Calculations on an O atom (bonded to 2 Si at 1.73 to 1.77 Å and 1 Al at 1.81 Å; 3.3 Å from the defect's centre; 1.4 Å into the amorphous SiO2 from the interface) at an O vacancy with added H (charge +3; 0.6 Å into the amorphous Al2O3 from the interface) in a stack of amorphous SiO₂ with an amorphous Al₂O₃ overlayer with HSE06 ΔSCF (remark: atoms' shifts narrowly missed their lab check; one small model of the interface; includes a wider rearrangement of the stack; atoms move off their sites; the passivant doesn't stay bonded at the defect; includes this model's interface dipole) yield an O 1s chemical shift from the average binding energy in the bulk-like region of the amorphous Al₂O₃ in the absence of the defect of 4.16 eV.
Calculations on an O atom (bonded to 2 Hf at 1.90 to 1.94 Å with an angle of 137°; 2.7 Å from the defect's centre; 0.9 Å into the monoclinic HfO2 from the interface) at an O vacancy (charge 0; 3.5 Å into the monoclinic HfO2 from the interface) in a stack of m-HfO₂(001) on a-SiO₂ with PBEsol ΔSCF on HSE06 geometries (remark: atoms' shifts narrowly missed their lab check; one small model of the interface) yield an O 1s core-electron binding energy (CEBE) minus its mean inside the monoclinic HfO₂ without the defect of -0.46 eV, an initial-state part of the O 1s XPS chemical shift, measured from the mean line position within the monoclinic HfO₂ with the defect absent of -0.44 eV and a core-hole screening contribution to the O 1s binding energy shift, referenced to the average over interior sites of defect-free m-HfO₂ of -0.02 eV.
Calculations on an O atom (bonded to 2 Si at 1.62 to 1.65 Å with an angle of 129°; 1.5 Å from the defect's centre; 1.9 Å into the amorphous SiO2 from the interface) at a regular Si-Si bond with added 2 H (charge 0; 1.2 Å into the amorphous SiO2 from the interface) in a stack of SiO₂-covered Si(001) with r2SCAN ΔSCF on HSE06 geometries (remark: atoms' shifts narrowly missed their lab check; one small model of the interface) yield an O 1s chemical shift from the average binding energy in the bulk-like region of the amorphous SiO₂ in the absence of the defect of -0.45 eV.
Calculations on a carbon dopant on an oxygen site neighboring a titanium dopant on an indium site (C_O–Ti_In) in bixbyite In₂O₃ (charge +1, on the In site with 6 O at 2.13 to 2.23 Å, atom: O with 1 C at 1.53 Å, 1 Ti at 2.03 Å and 2 In at 2.40 to 2.42 Å, 1.5 Å from the defect) with r2SCAN ΔSCF (remark: such values missed their lab check) yield a change in oxygen 1s binding energy from its perfect-crystal value of 1.52 eV, an O 1s initial-state CLS vs. defect-free bulk of 1.60 eV and a final-state contribution to the O 1s core-level shift relative to the perfect crystal of -0.08 eV.
With PBEsol ΔSCF on r2SCAN geometries, we obtain for a zirconium dopant on a lanthanum site neighboring the hydrogen interstitial (Zr_La–Hᵢ) in A-La₂O₃ (charge 0, on the O site with 4 La at 2.37 to 2.45 Å, atom: O with 4 La at 2.31 to 2.58 Å and 3 O at 2.85 to 2.88 Å, part of the defect) (remark: such values missed their lab check) an O 1s binding energy minus its site-averaged value in the defect-free lattice of -0.15 eV.
With LAK ΔSCF on r2SCAN geometries, we obtain for an O atom (neighbours Ga at 1.81 Å (which has 4 O), Ga at 1.87 Å (4 O), Ga at 1.95 Å (5 O); 3.78 Å from the defect) at an O vacancy holding one H (charge -1; as H on metal; the missing O was bonded to 2 Ga and 1 Zn; nearest metals Zn at 1.8 Å, Ga at 1.8 Å, Ga at 2.4 Å, Ga at 3.0 Å and Ga at 3.2 Å) in amorphous Ga-Zn oxide (Ga:Zn = 2:1) (remark: not checked against measurements; a learned potential made the glass; it may ionize in a larger cell; metals trap two of the electrons; without the cell's charged background, about 0.2 eV higher per unit of positive charge) a ΔBE(O 1s) relative to the O mean in the defect-free film of 0.18 eV.
With PBEsol ΔSCF on r2SCAN+rVV10 geometries, we obtain for an O atom (in C5H7O2; bonded to C, and to Hf of the surface; one of 2 alike) of reacted acetylacetone (enol) (split into C5H7O2 (on Hf) and H (on O)) on bare amorphous HfO2 (coverage 0.84 per nm²) (remark: not checked against measurements; one small patch, and a learned potential made the glass; other products may be lower) an O 1s binding energy shift relative to O bonded to C in gas-phase acetylacetone of 0.32 eV.
Calculations on an O atom (bonded to 2 Hf at 1.91 to 1.97 Å with an angle of 122°; 2.3 Å from the defect's centre; 1.2 Å into the amorphous HfO2 from the interface) at an O vacancy (charge +2; 3.2 Å into the amorphous HfO2 from the interface) in a stack of amorphous HfO2 on monolayer WS2 with HSE06 ΔSCF on HSE06+D3(BJ) geometries (remark: atoms' shifts narrowly missed their lab check; one small model of the interface) yield an O 1s chemical shift from the average binding energy in the bulk-like region of the amorphous HfO₂ in the absence of the defect of -0.01 eV.
With PBEsol ΔSCF on r2SCAN geometries, we obtain for a hafnium dopant on an aluminum site neighboring a native oxygen interstitial (Hf_Al–Oᵢ) in α-Al₂O₃ (space group R3̄c) (charge -1, atom: O with 2 Al at 1.79 to 1.83 Å, 1 Hf at 1.99 Å and 2 O at 2.16 to 2.21 Å, 2.0 Å from the defect) (remark: such values missed their lab check) a change in oxygen 1s binding energy from its perfect-crystal value of -1.87 eV.
Calculations on an O atom (bonded to 2 Zr at 1.91 to 2.05 Å with an angle of 139°; 1.6 Å from the defect's centre; 2.6 Å into the monoclinic ZrO2(010) from the electrode's outer plane) at an O vacancy (4.2 Å into the monoclinic ZrO2(010) from the electrode's outer plane) in a stack of monoclinic ZrO2(010) between TiN(001) electrodes with 5.5 more O per nm² with PBEsol ΔSCF on r2SCAN geometries (remark: atoms' shifts narrowly missed their lab check; one small model of the interface; the shift's zero is unsure by a few tenths of an eV) yield an O 1s core-level shift relative to the mean binding energy 3 to 5.5 Å from the metal in defect-free monoclinic ZrO₂(010) of 0.02 eV, an initial-state part of the O 1s XPS chemical shift, measured from the mean line position 3–5.5 Å away from the metal in (010)-oriented monoclinic ZrO₂ with the defect absent of 0.17 eV and a final-state term of ΔE_B(O 1s) relative to the mean E_B at 3–5.5 Å from the metal in defect-free monoclinic ZrO₂(010) of -0.15 eV.
Calculations on an O atom (in Cl2MoO2; bonded to Mo, and to 2 Ti of the surface) of reacted MoO2Cl2 (turned into Cl2FMoO2 (with F from the slab, on F and Ti)) on fluorinated anatase TiO₂(101) slab with F densities of 5.2 nm⁻² (terminal) and 5.2 nm⁻² (bridging) (coverage 0.86 per nm²) with HSE06 ΔSCF on r2SCAN+rVV10 geometries (remark: not checked against measurements; other products may be lower) yield an O 1s XPS chemical shift referenced to the O atom bonded to Mo in the free MoO₂Cl₂ molecule of -0.79 eV.
With r2SCAN ΔSCF on r2SCAN+rVV10 geometries, we obtain for an O atom (bonded to C and Si; one of 3 alike) of intact adsorbed (3-aminopropyl)triethoxysilane on clean Cu(111) surface (coverage 0.67 per nm²) (remark: not checked against measurements; the hole is probably overscreened in this small cell) a core-level O 1s binding-energy shift (relative to O bonded to C and Si in gaseous APTES, after adding the adsorbate-free surface's work function) of -0.20 eV and a final-state (screening) part of the O 1s shift (relative to O bonded to C and Si in gaseous APTES, after adding the adsorbate-free surface's work function) of -1.41 eV.
With r2SCAN ΔSCF, we obtain for an O atom (neighbours Ga at 1.90 Å (which has 5 O), Zn at 2.05 Å (4 O), Zn at 2.06 Å (4 O), In at 2.16 Å (7 O)) in amorphous InGaZnO_x (In/Ga/Zn molar ratio 4/1/1) (defect-free, quenched sample 6) (remark: not checked against measurements; a learned potential made the glass) a ΔBE(O 1s) relative to the O mean in the defect-free film of -0.04 eV.
Calculations on an O atom (neighbours Ga at 1.80 Å (which has 4 O), In at 2.13 Å (5 O), In at 2.20 Å (5 O); 2.74 Å from the defect) at an O vacancy (charge 0; the missing O was bonded to 2 In and 2 Ga; nearest metals Ga at 1.8 Å, In at 1.9 Å, Ga at 2.4 Å, In at 2.6 Å and Ga at 3.4 Å) in amorphous InGaZnO₄ with a low mass density of 5.53 g cm⁻³ with HSE06 ΔSCF on r2SCAN geometries (remark: not checked against measurements; a learned potential made the glass) yield a ΔBE(O 1s) relative to the O mean in the defect-free film of 0.31 eV.
With PBEsol ΔSCF on HSE06 geometries, we obtain for an O atom (bonded to 2 Si at 1.62 to 1.67 Å with an angle of 129°; 1.9 Å from the defect's centre; 5.2 Å into the amorphous Si4O5N2 from the other interface) at a Si dangling bond (backed by two N and one O) with added F (charge 0; 4.1 Å into the amorphous Si4O5N2 from the interface) in a stack of Si₄O₅N₂-covered Si(001) (remark: atoms' shifts narrowly missed their lab check; one small model of the interface) an O 1s CLS vs. the same atom with the defect absent of 0.30 eV, an O 1s core-level shift in the initial-state approximation, with respect to the same atom in the absence of the defect of 0.17 eV and a contribution of final-state screening to the oxygen 1s XPS shift compared with the same atom without the defect of 0.13 eV.
With r2SCAN ΔSCF on HSE06 geometries, we obtain for an O atom (bonded to 1 Si at 1.60 Å and 1 Ga at 1.83 Å with an angle of 126°; 5.1 Å from the defect's centre; 0.9 Å into the amorphous SiO2 from the interface) at an N vacancy (charge -1; 3.4 Å into the GaN from the interface) in a stack of SiO₂/GaN(11̄00) stack (remark: atoms' shifts narrowly missed their lab check; one small model of the interface) an O 1s CLS vs. the same atom with the defect absent of -0.47 eV.
With r2SCAN ΔSCF, we obtain for an O atom (neighbours Ga at 1.84 Å (which has 5 O), Ga at 1.87 Å (4 O), Ga at 1.97 Å (6 O)) in amorphous ternary oxide containing indium and gallium in a mole ratio of 1 to 5 (defect-free, quenched sample 8) (remark: not checked against measurements; a learned potential made the glass) a ΔBE(O 1s) relative to the O mean in the defect-free film of -0.11 eV.
With r2SCAN ΔSCF, we obtain for an O atom (neighbours Ga at 1.90 Å (which has 4 O), Zn at 2.03 Å (4 O), In at 2.08 Å (4 O), In at 2.41 Å (5 O); 2.58 Å from the defect) at an O vacancy (charge +2; the missing O was bonded to 4 In; nearest metals In at 2.0 Å, In at 2.3 Å, In at 2.3 Å, In at 2.4 Å and Ga at 3.8 Å) in amorphous InGaZnO_x (In/Ga/Zn molar ratio 2/3/1) (remark: not checked against measurements; a learned potential made the glass; includes a lasting rearrangement of the glass; without the cell's charged background, about 0.2 eV higher per unit of positive charge) a ΔBE(O 1s) relative to the O mean in the defect-free film of 0.79 eV.
Calculations on an O atom (bonded to 3 Ti at 2.06 to 2.54 Å and 2 Hf at 2.17 to 2.27 Å; 2.6 Å from the defect's centre; 1.5 Å outside the electrode's outer plane that the polarization points away from) at interstitial H (1.8 Å into the orthorhombic Hf0.5Zr0.5O2 from the electrode's outer plane that the polarization points away from) in a stack of TiN(111)/Hf₀.₅Zr₀.₅O₂/TiN(111) heterostructure with an orthorhombic Hf₀.₅Zr₀.₅O₂ layer with LAK ΔSCF on r2SCAN geometries (remark: atoms' shifts narrowly missed their lab check; one small model of the interface; the stack's own moments are left out) yield an O 1s CLS vs. the same atom with the defect absent of -0.15 eV.
With HSE06 ΔSCF on r2SCAN geometries, we obtain for an O atom (of a hydroxyl; neighbours Zn at 1.93 Å (which has 4 O), Zn at 2.08 Å (5 O), Zn at 2.14 Å (5 O); H at 0.976 Å; 0.98 Å from the defect) at interstitial H (charge -1; as a hydroxyl; nearest metals Zn at 2.3 Å, Zn at 2.4 Å, Zn at 2.5 Å, Zn at 2.6 Å and In at 2.8 Å) in amorphous InGaZnO_x (In/Ga/Zn molar ratio 2/1/3) (remark: a learned potential made the glass; metals trap two of the electrons, and in HSE06 such forms are almost never as stable as charge +1; includes a lasting rearrangement of the glass; without the cell's charged background, about 0.2 eV higher per unit of positive charge) a ΔBE(O 1s) relative to the O mean in the defect-free film of 1.16 eV.
With r2SCAN ΔSCF on r2SCAN+rVV10 geometries, we obtain for an O atom (in C4H10AlO; bonded to C and Al, and to Al of the surface) of the adsorbed product of the step AlMe2(OiPr) → AlMe(OiPr)* + Me* on clean Al(111) surface (coverage 0.91 per nm²) (remark: not checked against measurements; the product may have lower forms) a core-level O 1s binding-energy shift (relative to O bonded to C and Al in gaseous AlMe2(OiPr), after adding the adsorbate-free surface's work function) of -0.50 eV, an initial-state part of the O 1s shift (relative to O bonded to C and Al in gaseous AlMe2(OiPr), after adding the adsorbate-free surface's work function) of 1.95 eV and a final-state (screening) part of the O 1s shift (relative to O bonded to C and Al in gaseous AlMe2(OiPr), after adding the adsorbate-free surface's work function) of -2.45 eV.
Calculations on an O atom (neighbours In at 2.12 Å (which has 5 O), In at 2.15 Å (6 O), In at 2.21 Å (3 O); 3.06 Å from the defect) at an O vacancy with one H 2.1 Å away (charge -1; as H on metal; the missing O was bonded to 2 In and 2 Zn; the metals nearest to the vacant site are In at 1.4 Å, Zn at 2.2 Å, Zn at 2.6 Å, Zn at 2.7 Å and In at 2.7 Å) in amorphous InGaZnO_x (In/Ga/Zn molar ratio 5/1/6) with r2SCAN ΔSCF (remark: not checked against measurements; a learned potential made the glass; the structure isn't a minimum in HSE06; it may ionize in a larger cell; metals trap two of the electrons, and in HSE06 such forms are almost never as stable as charge +1; without the cell's charged background, about 0.2 eV higher per unit of positive charge) yield a ΔBE(O 1s) relative to the O mean in the defect-free film of -0.67 eV.
With PBEsol ΔSCF on r2SCAN geometries, we obtain for a hafnium dopant on a zirconium site neighboring a tantalum dopant on a zirconium site (Hf_Zr–Ta_Zr) in monoclinic ZrO₂ (space group P2₁/c) (charge +1, atom: O with 1 Ta at 2.07 Å, 2 Zr at 2.18 to 2.32 Å and 1 Hf at 2.29 Å, 2.1 Å from the defect) (remark: such values missed their lab check) an O 1s core-level shift relative to the same site in the perfect crystal of 0.41 eV and an O 1s binding energy minus its site-averaged value in the defect-free lattice of 0.63 eV.
With r2SCAN ΔSCF, we obtain for a silicon dopant on a germanium site neighboring a silicon dopant on a germanium site (Si_Ge–Si_Ge) in alpha-quartz GeO₂ (charge 0, atom: O with 2 Si at 1.62 to 1.63 Å, 1.6 Å from the defect) (remark: such values missed their lab check) a change in oxygen 1s binding energy from its perfect-crystal value of 0.31 eV, an O 1s initial-state CLS vs. defect-free bulk of -0.46 eV and a final-state contribution to the O 1s core-level shift relative to the perfect crystal of 0.77 eV.
With PBEsol ΔSCF on r2SCAN+rVV10 geometries, we obtain for an O atom (bonded to 2 H, and to In of the surface) of intact adsorbed H2O on pristine InP (110) facet (coverage 0.68 per nm²) (remark: not checked against measurements) an O 1s BE shift from O with 2 bonded H neighbors in H₂O vapor of -1.77 eV.
With r2SCAN ΔSCF on HSE06 geometries, we obtain for an O atom (bonded to 3 Al at 1.78 to 1.89 Å; 3.2 Å from the defect's centre; 2.8 Å into the amorphous Al2O3 from the interface at the Si face (0001) of 4H-SiC) at an O vacancy (charge 0; 2.9 Å into the amorphous Al2O3 from the interface at the Si face (0001) of 4H-SiC) in a stack of Al₂O₃ on (0001) 4H-SiC (remark: atoms' shifts narrowly missed their lab check; one small model of the interface) an O 1s chemical shift from the average binding energy in the bulk-like region of the amorphous Al₂O₃ in the absence of the defect of -0.83 eV.
Calculations on an O atom (bonded to 3 Al at 1.73 to 1.94 Å; 1.9 Å from the defect's centre; 4.2 Å into the amorphous Al2O3 from the interface at the Ga face (0001) of Al0.25Ga0.75N) at an O vacancy (charge 0; 2.7 Å into the amorphous Al2O3 from the interface at the Ga face (0001) of Al0.25Ga0.75N) in a stack of Al₂O₃/Al₀.₂₅Ga₀.₇₅N(0001) stack with r2SCAN ΔSCF on HSE06 geometries (remark: atoms' shifts narrowly missed their lab check; one small model of the interface; the glass has partly ordered; atoms move off their sites) yield an O 1s chemical shift from the average binding energy in the bulk-like region of the amorphous Al₂O₃ in the absence of the defect of -0.59 eV.
Calculations on an O atom (bonded to 1 H at 0.98 Å and 2 In at 2.15 to 2.18 Å; bonded to the added H; 5.6 Å into the amorphous In2O3 from the interface) at Al on In's site with added H (charge +3; 4.1 Å into the amorphous In2O3 from the interface) in a stack of amorphous HfO2 on amorphous In2O3 with HSE06 ΔSCF (remark: atoms' shifts narrowly missed their lab check; one small model of the interface; includes a wider rearrangement of the stack) yield an O 1s chemical shift from the average binding energy in the bulk-like region of the amorphous In₂O₃ in the absence of the defect of 2.17 eV.
With r2SCAN ΔSCF, we obtain for an O atom (neighbours Ga at 1.83 Å (which has 4 O), Ga at 1.94 Å (5 O), Ga at 1.96 Å (4 O); 2.61 Å from the defect) at an O vacancy holding two H (charge 0; as two H on metals; the missing O was bonded to 3 Ga; nearest metals Ga at 1.8 Å, Ga at 2.1 Å, Ga at 2.2 Å, Ga at 3.1 Å and Zn at 3.4 Å) in amorphous Ga-Zn oxide (Ga:Zn = 5:1) (remark: not checked against measurements; a learned potential made the glass) a ΔBE(O 1s) relative to the O mean in the defect-free film of 0.45 eV.
Calculations on an O atom (of a hydroxyl; neighbours Ga at 1.89 Å (which has 4 O), In at 2.33 Å (6 O), In at 2.35 Å (6 O); H at 1.003 Å; 1.0 Å from the defect) at interstitial H (charge +1; as a hydroxyl; nearest metals Ga at 2.3 Å, In at 2.4 Å, Ga at 2.6 Å, In at 3.0 Å and In at 3.4 Å) in amorphous In-Ga oxide (In:Ga = 2:1) with LAK ΔSCF on r2SCAN geometries (remark: a learned potential made the glass; without the cell's charged background, about 0.2 eV higher per unit of positive charge) yield a ΔBE(O 1s) relative to the O mean in the defect-free film of 1.59 eV.
Calculations on an O atom (neighbours Ga at 1.80 Å (which has 4 O), In at 2.04 Å (5 O), In at 2.13 Å (4 O); 2.54 Å from the defect) at interstitial H (charge -1; as H on metal; nearest metals Zn at 1.8 Å, In at 1.9 Å, Ga at 2.6 Å, Ga at 3.0 Å and In at 3.0 Å) in amorphous InGaZnO_x (In/Ga/Zn molar ratio 3/2/1) with LAK ΔSCF on r2SCAN geometries (remark: not checked against measurements; a learned potential made the glass; usually not the lowest form at this charge; without the cell's charged background, about 0.2 eV higher per unit of positive charge) yield a ΔBE(O 1s) relative to the O mean in the defect-free film of -0.12 eV.
With r2SCAN ΔSCF on HSE06 geometries, we obtain for an O atom (bonded to 2 Si at 1.62 Å with an angle of 141°; 2.0 Å from the defect's centre; 1.8 Å into the amorphous SiO2 from the interface) at a Si dangling bond (backed by two O and one Si) with added F (charge 0; 1.7 Å into the amorphous SiO2 from the interface) in a stack of SiO₂ on Si₀.₇₅Ge₀.₂₅(110) biaxially strained to the Si lattice constant (remark: atoms' shifts narrowly missed their lab check; one small model of the interface) an O 1s CLS vs. the same atom with the defect absent of 0.20 eV.